Compound & System & Method & Remark & Energy relative to AbA Ba stacking [meV per unit cell] & Interlayer distance between facing atomic planes [Å] \\
\hline
antiparallel bilayer of boron phosphide on MoS2 in AbA Cb stacking & site order bottom to top, uppercase = anion, coherently strained layers & rev-vdW-DF2 & not checked against measurements; sensitive to the choice of valence shells & -28.56 & 3.258 \\
an antiparallel bilayer of boron phosphide on WS2 in AbA Cb stacking & sites lettered from the bottom, anions in capitals, strained to a common lattice & rev-vdW-DF2 & not checked against measurements; sensitive to the choice of valence shells & -27.86 & 3.283 \\